r²SCAN+rVV10 gives a surface F atom (bonded to Al, and to In of the adsorbate; 0.7 Å below the adsorbate-free surface's top heavy atom) beside intact adsorbed InMe3 on a-Al2O3 (7.2 F/nm²) (adsorbed at a surface density of 0.90 × 10¹⁴ per cm²) (remark: one small patch, and a learned potential made the glass; the surface is metastable, as it has a lower form; at best metastable, as a reacted form is lower; a bond of the surface opens) a bond length F-Al of 1.75 Å and a bond length F-In (to the adsorbate) of 2.22 Å.